{"compound": "cubic mercuric fluoride", "method": "DFT (r2SCAN)", "ν_H": 0.417}